Relaxed structures from a DFT study of S on N's site next to a vacancy of Ga in GaN (P63mc)

They can include metastable forms and reference structures, such as a clean host or a free molecule. Learned potentials proposed many of the starting structures, and made any amorphous part.

A periodic cell (Ga149N149S, charge +1, net moment 3 μB), relaxed in r2SCAN:
299
Lattice="15.919 0 0 -7.9595 13.7863 0 0 0 15.5531" pbc="T T T"
Ga -0.001 1.831 0.001
Ga 3.181 1.837 0.004
Ga 6.367 1.845 0.003
Ga 9.551 1.845 0.003
Ga 12.737 1.837 0.004
Ga -1.607 4.556 0.009
Ga 1.606 4.556 0.009
Ga 4.78 4.592 0.003
Ga 7.959 4.596 0.002
Ga 11.137 4.592 0.003
Ga -0.001 7.194 0.013
Ga -3.2 7.344 0.016
Ga 3.199 7.344 0.016
Ga 6.373 7.35 0.003
Ga 9.545 7.35 0.003
Ga -4.818 10.117 0.009
Ga 4.817 10.117 0.009
Ga 7.959 10.112 0.004
Ga -1.73 10.189 0.013
Ga 1.728 10.189 0.013
Ga -6.375 12.871 0.001
Ga -3.212 12.9 0.009
Ga -0.001 12.886 0.016
Ga 3.21 12.9 0.009
Ga 6.373 12.871 0.001
N -0.001 7.346 1.938
N -1.599 10.114 1.938
N 1.597 10.114 1.938
N -0.001 1.836 1.953
N 3.182 1.838 1.955
N 6.366 1.839 1.954
N 9.552 1.839 1.954
N 12.736 1.838 1.955
N -1.593 4.59 1.958
N 1.592 4.59 1.958
N 4.775 4.595 1.954
N 7.959 4.596 1.954
N 11.143 4.595 1.954
N -3.186 7.352 1.96
N 3.185 7.352 1.96
N 6.368 7.353 1.954
N 9.55 7.353 1.954
N -4.782 10.112 1.958
N 4.78 10.112 1.958
N 7.959 10.111 1.955
N -6.37 12.868 1.953
N -3.189 12.871 1.958
N -0.001 12.87 1.96
N 3.188 12.871 1.958
N 6.369 12.868 1.953
Ga 1.59 0.919 2.596
Ga 4.774 0.924 2.599
Ga 7.959 0.927 2.597
Ga 11.144 0.924 2.599
Ga 14.327 0.919 2.596
Ga -0.001 3.67 2.598
Ga 3.187 3.673 2.599
Ga 6.368 3.677 2.595
Ga 9.55 3.677 2.595
Ga 12.731 3.673 2.599
Ga -1.601 6.425 2.598
Ga 1.6 6.425 2.598
Ga 4.782 6.43 2.597
Ga 7.959 6.432 2.595
Ga 11.136 6.43 2.597
Ga -3.196 9.188 2.598
Ga -0.001 9.191 2.568
Ga 3.195 9.188 2.598
Ga 6.372 9.189 2.599
Ga 9.546 9.189 2.599
Ga 7.959 11.949 2.596
Ga -4.782 11.951 2.598
Ga -1.596 11.96 2.598
Ga 1.594 11.96 2.598
Ga 4.781 11.951 2.598
N 1.591 0.919 4.547
N 4.775 0.92 4.548
N 7.959 0.921 4.546
N 11.142 0.92 4.548
N 14.327 0.919 4.547
N -0.001 3.675 4.547
N 3.184 3.676 4.548
N 6.367 3.677 4.546
N 9.55 3.677 4.546
N 12.733 3.676 4.548
N -1.592 6.433 4.544
N 1.59 6.433 4.544
N 4.777 6.433 4.546
N 7.959 6.433 4.546
N 11.141 6.433 4.546
N -3.184 9.192 4.544
N -0.001 9.191 4.522
N 3.183 9.192 4.544
N 6.368 9.19 4.548
N 9.55 9.19 4.548
N -4.778 11.949 4.547
N -1.593 11.947 4.544
N 1.592 11.947 4.544
N 4.776 11.949 4.547
N 7.959 11.948 4.547
Ga -0.001 1.837 5.187
Ga 3.182 1.838 5.187
Ga 6.367 1.84 5.187
Ga 9.551 1.84 5.187
Ga 12.735 1.838 5.187
Ga -1.593 4.592 5.184
Ga 1.591 4.592 5.184
Ga 4.776 4.595 5.187
Ga 7.959 4.596 5.186
Ga 11.141 4.595 5.187
Ga -3.187 7.351 5.181
Ga -0.001 7.354 5.179
Ga 3.186 7.351 5.181
Ga 6.368 7.352 5.187
Ga 9.549 7.352 5.187
Ga -4.779 10.112 5.184
Ga -1.592 10.109 5.179
Ga 1.59 10.109 5.179
Ga 4.778 10.112 5.184
Ga 7.959 10.111 5.187
Ga -6.37 12.868 5.187
Ga -3.188 12.869 5.184
Ga -0.001 12.871 5.181
Ga 3.186 12.869 5.184
Ga 6.368 12.868 5.187
N -0.001 1.838 7.139
N 3.183 1.838 7.138
N 6.367 1.839 7.138
N 9.551 1.839 7.138
N 12.735 1.838 7.138
N -1.593 4.594 7.136
N 1.591 4.594 7.136
N 4.775 4.595 7.138
N 7.959 4.596 7.138
N 11.142 4.595 7.138
N -3.187 7.352 7.131
N -0.001 7.354 7.134
N 3.185 7.352 7.131
N 6.367 7.352 7.138
N 9.55 7.352 7.138
N -4.778 10.111 7.136
N -1.592 10.109 7.134
N 1.59 10.109 7.134
N 4.776 10.111 7.136
N 7.959 10.111 7.138
N -6.368 12.867 7.139
N -3.186 12.868 7.136
N -0.001 12.87 7.131
N 3.184 12.868 7.136
N 6.367 12.867 7.139
Ga 1.591 0.919 7.776
Ga 4.775 0.921 7.775
Ga 7.959 0.922 7.775
Ga 11.143 0.921 7.775
Ga 14.327 0.919 7.776
Ga -0.001 3.675 7.775
Ga 3.184 3.676 7.775
Ga 6.368 3.677 7.776
Ga 9.55 3.677 7.776
Ga 12.733 3.676 7.775
Ga -1.597 6.431 7.765
Ga 1.596 6.431 7.765
Ga 4.777 6.432 7.775
Ga 7.959 6.433 7.776
Ga 11.141 6.432 7.775
Ga -3.19 9.188 7.765
Ga -0.001 9.191 7.763
Ga 3.188 9.188 7.765
Ga 6.368 9.19 7.775
Ga 9.549 9.19 7.775
Ga -4.777 11.949 7.775
Ga 4.776 11.949 7.775
Ga 7.959 11.949 7.776
Ga -1.593 11.954 7.765
Ga 1.591 11.954 7.765
N 1.591 0.919 9.729
N 4.776 0.92 9.728
N 7.959 0.92 9.73
N 11.142 0.92 9.728
N 14.327 0.919 9.729
N -0.001 3.678 9.73
N 3.184 3.676 9.728
N 6.367 3.677 9.729
N 9.55 3.677 9.729
N 12.733 3.676 9.728
N -1.599 6.433 9.719
N 1.597 6.433 9.719
N 4.776 6.433 9.73
N 7.959 6.433 9.729
N 11.142 6.433 9.73
N -3.188 9.186 9.719
N -0.001 9.191 9.739
N 3.187 9.186 9.719
N 6.367 9.19 9.728
N 9.55 9.19 9.728
N -4.775 11.948 9.73
N 4.774 11.948 9.73
N 7.959 11.949 9.729
N -1.591 11.954 9.719
N 1.589 11.954 9.719
Ga -0.001 7.35 10.329
Ga -1.595 10.111 10.329
Ga 1.593 10.111 10.329
Ga -0.001 1.837 10.366
Ga 3.182 1.838 10.363
Ga 6.366 1.84 10.365
Ga 9.551 1.84 10.365
Ga 12.735 1.838 10.363
Ga -1.594 4.593 10.363
Ga 1.593 4.593 10.363
Ga 4.776 4.594 10.365
Ga 7.959 4.596 10.366
Ga 11.141 4.594 10.365
Ga -3.187 7.351 10.363
Ga 3.186 7.351 10.363
Ga 6.369 7.352 10.365
Ga 9.549 7.352 10.365
Ga -4.78 10.11 10.363
Ga 4.778 10.11 10.363
Ga 7.959 10.111 10.363
Ga -6.369 12.868 10.366
Ga -3.186 12.87 10.363
Ga -0.001 12.87 10.363
Ga 3.184 12.87 10.363
Ga 6.368 12.868 10.366
N -0.001 7.093 12.247
N -1.818 10.24 12.247
N 1.816 10.24 12.247
N -0.001 1.836 12.32
N 3.18 1.837 12.317
N 6.366 1.841 12.321
N 9.552 1.841 12.321
N 12.737 1.837 12.317
N -1.601 4.577 12.319
N 1.6 4.577 12.319
N 4.777 4.593 12.321
N 7.959 4.596 12.32
N 11.14 4.593 12.321
N -3.193 7.348 12.325
N 3.191 7.348 12.325
N 6.37 7.352 12.321
N 9.548 7.352 12.321
N -4.797 10.112 12.319
N 4.795 10.112 12.319
N 7.959 10.113 12.317
N -6.37 12.868 12.32
N -3.196 12.884 12.319
N -0.001 12.877 12.325
N 3.195 12.884 12.319
N 6.369 12.868 12.32
Ga 1.59 0.918 12.959
Ga 4.771 0.934 12.96
Ga 7.959 0.936 12.962
Ga 11.146 0.934 12.96
Ga 14.328 0.918 12.959
Ga -0.001 3.67 12.959
Ga 3.194 3.666 12.96
Ga 6.37 3.678 12.96
Ga 9.548 3.678 12.96
Ga 12.724 3.666 12.96
Ga -1.64 6.404 12.981
Ga 1.638 6.404 12.981
Ga 4.79 6.425 12.962
Ga 7.959 6.43 12.96
Ga 11.128 6.425 12.962
Ga -3.234 9.165 12.981
Ga 3.232 9.165 12.981
Ga 6.381 9.187 12.96
Ga 9.536 9.187 12.96
Ga 7.959 11.95 12.959
Ga -4.782 11.952 12.959
Ga -1.595 12.004 12.981
Ga 1.593 12.004 12.981
Ga 4.781 11.952 12.959
S -0.001 9.191 14.431
N 1.592 0.919 14.913
N 4.772 0.934 14.912
N 7.959 0.925 14.915
N 11.146 0.934 14.912
N 14.326 0.919 14.913
N -0.001 3.671 14.915
N 3.194 3.666 14.912
N 6.369 3.678 14.913
N 9.548 3.678 14.913
N 12.723 3.666 14.912
N -1.624 6.393 14.924
N 1.622 6.393 14.924
N 4.78 6.431 14.915
N 7.959 6.431 14.913
N 11.137 6.431 14.915
N -3.236 9.185 14.924
N 3.234 9.185 14.924
N 6.381 9.186 14.912
N 9.536 9.186 14.912
N 7.959 11.948 14.913
N -4.781 11.951 14.915
N -1.613 11.996 14.924
N 1.611 11.996 14.924
N 4.78 11.951 14.915

A periodic cell (Ga149N149S, net moment 2 μB), relaxed in r2SCAN:
299
Lattice="15.919 0 0 -7.9595 13.7863 0 0 0 15.5531" pbc="T T T"
Ga -0.001 1.829 0.001
Ga 3.178 1.846 -0.001
Ga 9.552 1.846 -0.001
Ga 12.735 1.832 0.002
Ga -1.604 4.551 0.005
Ga 1.598 4.574 0.004
Ga 4.776 4.597 -0.001
Ga 11.139 4.586 0
Ga -3.172 7.311 0.012
Ga 3.179 7.354 0.011
Ga 6.367 7.353 0
Ga -4.792 10.149 0.006
Ga 4.788 10.116 0.003
Ga 7.955 10.116 -0.001
Ga 3.194 12.894 0.003
Ga 6.37 12.868 0.001
Ga -0.01 7.204 0.064
Ga 1.686 10.199 0.063
N 6.369 1.841 1.948
N -3.191 12.878 1.95
N -0.001 1.834 1.955
N 3.179 1.841 1.955
N 9.558 1.843 1.954
N 12.738 1.835 1.955
N -1.592 4.584 1.959
N 1.595 4.585 1.958
N 4.776 4.595 1.954
N 7.961 4.597 1.952
N 11.146 4.591 1.954
N -3.177 7.338 1.956
N 0.014 7.31 1.998
N 3.187 7.351 1.964
N 6.37 7.354 1.954
N 9.555 7.353 1.951
N -4.778 10.114 1.951
N 1.628 10.117 1.994
N 4.785 10.111 1.956
N 7.96 10.112 1.952
N -6.368 12.867 1.952
N 0.013 12.875 1.951
N 3.189 12.871 1.958
N 6.369 12.867 1.954
N -1.581 10.102 2.227
Ga 1.593 0.918 2.593
Ga 4.774 0.925 2.584
Ga 7.963 0.926 2.583
Ga 11.145 0.922 2.596
Ga 14.328 0.917 2.595
Ga 0.002 3.668 2.598
Ga 3.189 3.671 2.597
Ga 6.37 3.675 2.588
Ga 9.551 3.677 2.593
Ga 12.733 3.669 2.598
Ga -1.595 6.415 2.619
Ga 1.614 6.409 2.62
Ga 4.783 6.43 2.595
Ga 7.962 6.433 2.591
Ga 11.138 6.425 2.592
Ga -3.218 9.167 2.59
Ga 0.052 9.158 2.603
Ga 3.211 9.185 2.616
Ga 6.375 9.19 2.595
Ga 9.547 9.191 2.589
Ga 7.962 11.95 2.592
Ga -4.77 11.956 2.59
Ga -1.589 11.995 2.571
Ga 1.594 11.966 2.609
Ga 4.779 11.95 2.596
N 1.592 0.919 4.546
N 4.776 0.924 4.54
N 7.961 0.924 4.54
N 11.144 0.92 4.548
N 14.327 0.918 4.548
N 3.187 3.676 4.549
N 6.369 3.678 4.543
N 9.551 3.678 4.546
N 12.734 3.674 4.549
N 4.78 6.432 4.548
N 7.961 6.434 4.544
N 11.142 6.43 4.544
N 6.37 9.19 4.547
N 9.55 9.19 4.541
N -4.777 11.949 4.542
N 4.777 11.947 4.548
N 7.959 11.948 4.545
N -1.59 11.958 4.544
N 0.002 3.674 4.55
N -1.592 6.427 4.562
N 1.602 6.425 4.565
N -3.192 9.183 4.55
N 0.017 9.179 4.56
N 3.194 9.187 4.562
N 1.596 11.951 4.557
Ga 0.001 1.835 5.187
Ga 3.185 1.837 5.184
Ga 6.368 1.839 5.18
Ga 9.551 1.839 5.184
Ga 12.735 1.836 5.188
Ga -1.592 4.586 5.192
Ga 1.596 4.586 5.195
Ga 4.779 4.594 5.187
Ga 7.959 4.596 5.184
Ga 11.142 4.593 5.186
Ga -3.188 7.346 5.189
Ga 0.005 7.342 5.195
Ga 3.193 7.348 5.197
Ga 6.371 7.352 5.187
Ga 9.551 7.352 5.183
Ga -4.781 10.113 5.181
Ga -1.589 10.112 5.167
Ga 1.602 10.112 5.192
Ga 4.784 10.112 5.193
Ga 7.96 10.111 5.185
Ga -6.368 12.868 5.182
Ga -3.186 12.873 5.176
Ga 0.002 12.875 5.181
Ga 3.188 12.87 5.189
Ga 6.369 12.867 5.186
N -0.001 1.837 7.139
N 3.182 1.839 7.136
N 6.367 1.84 7.133
N 9.551 1.839 7.136
N 12.735 1.837 7.14
N -1.593 4.59 7.141
N 1.591 4.592 7.144
N 4.775 4.596 7.14
N 7.958 4.596 7.137
N 11.142 4.594 7.138
N -3.187 7.348 7.136
N 0 7.349 7.144
N 3.186 7.352 7.146
N 6.367 7.353 7.14
N 9.55 7.353 7.135
N -4.781 10.112 7.13
N -1.593 10.111 7.125
N 1.594 10.111 7.142
N 4.778 10.111 7.143
N 7.957 10.111 7.137
N -6.371 12.869 7.134
N -3.188 12.872 7.127
N 0.002 12.872 7.131
N 3.186 12.869 7.139
N 6.367 12.867 7.139
Ga 1.592 0.919 7.776
Ga 4.775 0.922 7.773
Ga 7.957 0.923 7.775
Ga 11.141 0.921 7.778
Ga 14.326 0.918 7.778
Ga 0 3.673 7.781
Ga 3.185 3.675 7.78
Ga 6.367 3.676 7.778
Ga 9.549 3.676 7.777
Ga 12.732 3.674 7.779
Ga -1.595 6.429 7.772
Ga 1.595 6.43 7.779
Ga 4.778 6.432 7.783
Ga 7.959 6.433 7.778
Ga 11.139 6.432 7.776
Ga -3.189 9.191 7.759
Ga -0.003 9.193 7.769
Ga 3.187 9.191 7.779
Ga 6.368 9.191 7.78
Ga 9.548 9.191 7.773
Ga 4.776 11.95 7.781
Ga 7.959 11.949 7.777
Ga -4.778 11.952 7.768
Ga -1.594 11.956 7.757
Ga 1.591 11.954 7.771
N 1.59 0.921 9.728
N 4.773 0.926 9.722
N 7.957 0.923 9.725
N 11.14 0.92 9.73
N 14.325 0.919 9.73
N -0.002 3.676 9.732
N 3.182 3.678 9.732
N 6.365 3.678 9.73
N 9.549 3.677 9.729
N 12.732 3.675 9.73
N -1.597 6.428 9.722
N 1.593 6.432 9.73
N 4.773 6.435 9.735
N 7.957 6.435 9.731
N 11.138 6.432 9.727
N -3.198 9.188 9.708
N -0.007 9.194 9.725
N 3.183 9.19 9.731
N 6.364 9.191 9.733
N 9.543 9.19 9.724
N 4.773 11.949 9.732
N 7.956 11.949 9.729
N -4.781 11.952 9.716
N -1.597 11.964 9.702
N 1.59 11.954 9.721
Ga -0.006 7.345 10.345
Ga -1.616 10.131 10.321
Ga 1.594 10.119 10.347
Ga -0.001 1.836 10.37
Ga 3.183 1.838 10.369
Ga 6.365 1.838 10.371
Ga 9.546 1.838 10.37
Ga 12.732 1.837 10.368
Ga -1.595 4.591 10.368
Ga 1.59 4.594 10.371
Ga 4.775 4.595 10.372
Ga 7.957 4.595 10.37
Ga 11.139 4.595 10.368
Ga -3.187 7.351 10.354
Ga 3.182 7.354 10.372
Ga 6.366 7.353 10.372
Ga 9.549 7.354 10.368
Ga -4.786 10.116 10.352
Ga 4.773 10.112 10.372
Ga 7.956 10.112 10.368
Ga -6.369 12.869 10.366
Ga -3.189 12.874 10.361
Ga -0.006 12.87 10.365
Ga 3.181 12.87 10.369
Ga 6.366 12.868 10.37
N -0.004 1.838 12.322
N 3.178 1.843 12.319
N 6.364 1.838 12.322
N 9.548 1.84 12.32
N 12.733 1.837 12.32
N -1.595 4.591 12.32
N 1.586 4.6 12.324
N 4.773 4.599 12.324
N 7.957 4.598 12.322
N 11.141 4.596 12.321
N -3.182 7.348 12.305
N -0.009 7.347 12.305
N 3.176 7.356 12.329
N 6.364 7.354 12.325
N 9.55 7.355 12.322
N -4.79 10.119 12.3
N -1.63 10.14 12.257
N 1.587 10.117 12.307
N 4.766 10.11 12.327
N 7.953 10.111 12.321
N -6.375 12.87 12.318
N -3.2 12.876 12.299
N 0.001 12.867 12.306
N 3.182 12.868 12.321
N 6.363 12.867 12.323
Ga -0.041 9.211 12.805
Ga -3.186 9.204 12.911
Ga 1.591 0.921 12.959
Ga 4.771 0.916 12.968
Ga 7.954 0.913 12.968
Ga 11.138 0.922 12.958
Ga 14.324 0.919 12.96
Ga -0.002 3.673 12.961
Ga 3.182 3.677 12.96
Ga 6.365 3.674 12.962
Ga 9.548 3.676 12.959
Ga 12.73 3.673 12.958
Ga -1.599 6.427 12.956
Ga 1.585 6.436 12.96
Ga 4.772 6.435 12.964
Ga 7.958 6.435 12.961
Ga 11.144 6.436 12.956
Ga 3.172 9.195 12.962
Ga 6.363 9.192 12.959
Ga 9.55 9.196 12.957
Ga -4.776 11.956 12.952
Ga -1.607 11.964 12.999
Ga 1.583 11.96 12.96
Ga 4.771 11.951 12.963
Ga 7.957 11.951 12.96
N -3.395 9.064 14.822
N 1.587 0.923 14.912
N 7.976 0.945 14.916
N 11.147 0.932 14.911
N 14.326 0.918 14.914
N 4.752 0.953 14.915
N 0.001 3.667 14.917
N 3.183 3.683 14.912
N 6.366 3.684 14.914
N 9.551 3.685 14.912
N 12.725 3.662 14.912
N -1.604 6.376 14.915
N 1.597 6.416 14.918
N 4.769 6.441 14.918
N 7.959 6.438 14.914
N 11.138 6.422 14.912
N 3.183 9.196 14.921
N 6.367 9.191 14.913
N 9.541 9.195 14.913
N -4.784 11.962 14.907
N 1.613 11.985 14.915
N 4.777 11.951 14.917
N 7.957 11.951 14.914
N -1.608 12.106 14.867
S -0.348 9.352 15.063
Ga 6.364 1.833 15.541
Ga 9.553 7.357 15.549
Ga -6.367 12.874 15.55
Ga -3.164 12.869 15.536
Ga -0.035 12.859 15.537
Ga 7.958 4.597 15.551

A periodic cell (Ga149N149S, charge -1, net moment 1 μB), relaxed in r2SCAN:
299
Lattice="15.919 0 0 -7.9595 13.7863 0 0 0 15.5531" pbc="T T T"
Ga 0.001 1.831 0.003
Ga 3.181 1.845 0.003
Ga 9.551 1.846 0.002
Ga 12.735 1.834 0.004
Ga -1.603 4.558 0.008
Ga 1.597 4.58 0.007
Ga 4.775 4.597 0.001
Ga 7.958 4.597 0
Ga 11.141 4.591 0.004
Ga -3.167 7.32 0.026
Ga 3.175 7.358 0.011
Ga 6.367 7.354 0.002
Ga 9.556 7.358 0
Ga -4.782 10.148 0.02
Ga 4.784 10.115 0.005
Ga 7.958 10.115 0.003
Ga -6.361 12.871 -0.001
Ga 3.19 12.892 0.003
Ga 6.37 12.868 0.003
Ga -0.014 7.223 0.066
Ga 1.672 10.196 0.064
N 6.368 1.841 1.948
N -3.187 12.874 1.95
N -0.001 1.835 1.956
N 3.18 1.841 1.957
N 9.555 1.842 1.956
N 12.737 1.836 1.957
N -1.593 4.585 1.961
N 1.595 4.588 1.959
N 4.776 4.596 1.955
N 7.96 4.597 1.954
N 11.143 4.592 1.957
N -3.182 7.339 1.962
N 0.011 7.316 1.996
N 3.185 7.351 1.962
N 6.369 7.353 1.955
N 9.552 7.352 1.953
N -4.78 10.11 1.958
N 1.618 10.115 1.991
N 4.781 10.109 1.957
N 7.959 10.11 1.955
N -6.368 12.867 1.954
N 0.006 12.871 1.95
N 3.188 12.871 1.958
N 6.369 12.866 1.956
N -1.593 10.096 2.153
Ga 1.595 0.916 2.592
Ga 4.779 0.91 2.582
Ga 7.957 0.91 2.581
Ga 11.141 0.92 2.595
Ga 14.328 0.917 2.595
Ga 0.001 3.672 2.597
Ga 3.187 3.671 2.596
Ga 6.369 3.671 2.588
Ga 9.55 3.675 2.594
Ga 12.732 3.672 2.598
Ga -1.597 6.426 2.616
Ga 1.602 6.422 2.618
Ga 4.779 6.431 2.595
Ga 7.962 6.434 2.592
Ga 11.145 6.434 2.595
Ga -3.153 9.205 2.584
Ga -0.028 9.201 2.589
Ga 3.192 9.188 2.613
Ga 6.372 9.191 2.595
Ga 9.558 9.193 2.592
Ga -1.593 11.908 2.554
Ga 4.775 11.949 2.594
Ga 7.964 11.948 2.592
Ga -4.761 11.95 2.588
Ga 1.582 11.959 2.604
N 1.591 0.919 4.546
N 4.773 0.927 4.541
N 7.962 0.927 4.54
N 11.144 0.92 4.548
N 14.327 0.918 4.549
N 3.186 3.676 4.549
N 6.368 3.679 4.544
N 9.55 3.677 4.547
N 4.779 6.432 4.549
N 7.958 6.433 4.546
N 11.137 6.426 4.548
N 6.369 9.19 4.548
N 9.543 9.189 4.545
N -4.779 11.949 4.545
N 4.777 11.948 4.548
N 7.958 11.948 4.546
N 0.001 3.673 4.55
N 12.734 3.673 4.55
N -1.594 6.426 4.563
N 1.602 6.423 4.564
N -3.213 9.171 4.571
N 0.03 9.171 4.573
N 3.196 9.187 4.561
N -1.592 11.976 4.557
N 1.595 11.951 4.556
Ga -1.593 10.111 5.116
Ga 0.001 1.835 5.186
Ga 3.186 1.836 5.182
Ga 6.367 1.837 5.176
Ga 9.549 1.838 5.182
Ga 12.734 1.836 5.187
Ga -1.593 4.59 5.189
Ga 1.595 4.588 5.192
Ga 4.778 4.594 5.186
Ga 7.958 4.595 5.184
Ga 11.141 4.593 5.186
Ga 3.189 7.35 5.193
Ga -3.192 7.351 5.189
Ga 0.005 7.35 5.191
Ga 6.369 7.352 5.186
Ga 9.551 7.353 5.183
Ga -4.779 10.108 5.182
Ga 1.595 10.107 5.187
Ga 4.781 10.111 5.19
Ga 7.96 10.11 5.184
Ga -6.365 12.866 5.181
Ga -3.18 12.87 5.174
Ga -0.007 12.872 5.177
Ga 3.183 12.868 5.185
Ga 6.368 12.866 5.185
N -0.002 1.837 7.14
N 3.181 1.841 7.136
N 6.367 1.842 7.132
N 9.552 1.841 7.136
N 12.735 1.837 7.14
N -1.593 4.587 7.141
N 1.592 4.591 7.144
N 4.775 4.596 7.14
N 7.958 4.596 7.139
N 11.141 4.593 7.14
N -3.188 7.342 7.142
N 0.001 7.344 7.146
N 3.187 7.351 7.144
N 6.367 7.353 7.141
N 9.548 7.352 7.137
N -4.788 10.114 7.136
N -1.594 10.111 7.108
N 1.599 10.113 7.143
N 4.779 10.112 7.142
N 7.956 10.111 7.138
N -6.374 12.87 7.134
N -3.193 12.875 7.13
N 0.006 12.876 7.132
N 3.189 12.871 7.137
N 6.367 12.868 7.139
Ga -3.185 9.194 7.745
Ga -1.594 11.95 7.741
Ga 1.592 0.919 7.776
Ga 4.775 0.921 7.771
Ga 7.958 0.922 7.772
Ga 11.141 0.92 7.777
Ga 14.326 0.918 7.778
Ga -0.001 3.673 7.78
Ga 3.184 3.674 7.78
Ga 6.367 3.675 7.778
Ga 9.549 3.676 7.778
Ga 12.733 3.675 7.778
Ga -1.595 6.428 7.769
Ga 1.594 6.431 7.775
Ga 4.777 6.432 7.782
Ga 7.959 6.433 7.779
Ga 11.139 6.432 7.777
Ga -0.007 9.196 7.751
Ga 3.186 9.191 7.775
Ga 6.368 9.192 7.78
Ga 9.549 9.191 7.774
Ga 4.775 11.95 7.779
Ga 7.959 11.949 7.776
Ga -4.779 11.952 7.766
Ga 1.592 11.954 7.766
N 1.59 0.921 9.729
N 4.773 0.929 9.72
N 7.958 0.927 9.722
N 11.141 0.922 9.729
N 14.326 0.919 9.731
N -0.001 3.675 9.733
N 3.183 3.678 9.732
N 6.366 3.678 9.731
N 9.549 3.678 9.731
N 12.732 3.675 9.731
N -1.597 6.426 9.719
N 1.596 6.43 9.727
N 4.775 6.434 9.735
N 7.957 6.434 9.732
N 11.137 6.432 9.729
N -3.198 9.188 9.699
N -0.004 9.193 9.713
N 3.188 9.189 9.727
N 6.365 9.191 9.734
N 9.543 9.189 9.726
N 4.775 11.949 9.732
N 7.957 11.949 9.73
N -4.783 11.952 9.715
N -1.596 11.966 9.692
N 1.595 11.956 9.714
Ga -0.005 7.346 10.335
Ga -4.782 10.115 10.349
Ga -1.613 10.131 10.31
Ga 1.595 10.12 10.336
Ga 0 1.837 10.371
Ga 3.185 1.838 10.371
Ga 6.365 1.837 10.372
Ga 9.547 1.838 10.371
Ga 12.733 1.837 10.37
Ga -1.595 4.593 10.369
Ga 1.591 4.595 10.371
Ga 4.775 4.595 10.373
Ga 7.957 4.595 10.371
Ga 11.14 4.596 10.371
Ga -3.186 7.354 10.35
Ga 3.182 7.354 10.371
Ga 6.367 7.353 10.373
Ga 9.55 7.355 10.371
Ga 4.774 10.112 10.372
Ga 7.958 10.112 10.371
Ga -6.367 12.868 10.368
Ga -3.188 12.873 10.353
Ga -0.004 12.87 10.355
Ga 3.181 12.87 10.368
Ga 6.367 12.867 10.371
N -1.624 10.14 12.241
N -0.002 1.838 12.323
N 3.18 1.843 12.32
N 6.365 1.838 12.322
N 9.55 1.841 12.321
N 12.735 1.838 12.321
N -1.594 4.591 12.321
N 1.588 4.599 12.324
N 4.774 4.599 12.325
N 7.958 4.598 12.324
N 11.143 4.598 12.323
N -3.18 7.35 12.301
N -0.006 7.341 12.289
N 3.178 7.357 12.328
N 6.365 7.354 12.326
N 9.552 7.356 12.324
N -4.787 10.118 12.297
N 1.596 10.12 12.289
N 4.77 10.111 12.326
N 7.956 10.111 12.323
N -6.374 12.87 12.319
N -3.203 12.878 12.288
N 0.01 12.871 12.291
N 3.186 12.87 12.32
N 6.366 12.867 12.324
Ga -0.028 9.208 12.796
Ga -3.175 9.209 12.906
Ga 1.593 0.92 12.961
Ga 4.773 0.911 12.971
Ga 7.956 0.908 12.971
Ga 11.139 0.922 12.96
Ga 14.326 0.919 12.962
Ga -0.002 3.675 12.963
Ga 3.182 3.676 12.963
Ga 6.366 3.672 12.965
Ga 9.549 3.676 12.963
Ga 12.732 3.675 12.961
Ga -1.596 6.431 12.956
Ga 1.583 6.438 12.96
Ga 4.772 6.436 12.966
Ga 7.96 6.435 12.964
Ga 11.149 6.439 12.96
Ga 3.171 9.197 12.961
Ga 6.365 9.193 12.962
Ga 9.556 9.198 12.961
Ga -4.77 11.954 12.953
Ga -1.602 11.969 12.985
Ga 1.583 11.958 12.957
Ga 4.772 11.951 12.964
Ga 7.96 11.95 12.963
N -3.401 9.061 14.812
N -1.603 12.128 14.834
N 1.587 0.923 14.914
N 7.979 0.948 14.916
N 11.149 0.933 14.912
N 14.326 0.918 14.916
N 4.75 0.953 14.915
N 0 3.667 14.917
N 3.181 3.685 14.914
N 6.366 3.684 14.915
N 9.552 3.687 14.914
N 12.726 3.663 14.914
N -1.604 6.379 14.912
N 1.594 6.418 14.917
N 4.769 6.441 14.919
N 7.959 6.439 14.917
N 11.141 6.424 14.914
N 3.182 9.199 14.919
N 6.367 9.192 14.915
N 9.544 9.197 14.915
N -4.781 11.96 14.905
N 1.615 11.985 14.909
N 4.778 11.952 14.918
N 7.959 11.951 14.916
S -0.343 9.356 15.02
Ga 6.365 1.828 15.541
Ga -0.042 12.85 15.54
Ga -3.151 12.857 15.54
